{"compound": "KNaPaBr6", "space_group": "P-31c", "method": "r2SCAN+rVV10", "on-site magnetic moment m_Pa [μ_B]": 0.97}